compound  space group  method  remark  result  experiment
Ti3MoSi8  C222  DFT-r2SCAN  -  E_f -0.50 eV atom⁻¹  -
Nd2N  R-3m  optB86b-vdW  4f moments left out  total magnetic moment per atom 0.23 Bohr magnetons per atom  -
Tl2O3  R-3m  DFT-r2SCAN  -  mass density 10.25 g/cc; signed distance to the hull of all other phases (positive above) 155 meV per atom; atomisation energy per atom 3.17 eV atom⁻¹  Tl2O3 (Ia-3): density = 10.19 g/cm³ (288 to 298 K, black form), cohesive energy = 3.12 eV per atom (heats of formation)
SmGaSb2  C222_1  DFT-r2SCAN  -  mass density 7.33 g/cc; signed distance to the hull of all other phases (positive above) 80 meV per atom; DOS at EF 0.21 per eV per atom  density = 7.467 g/cm³ (orthorhombic, single crystal, calculated from lattice parameters, X-ray)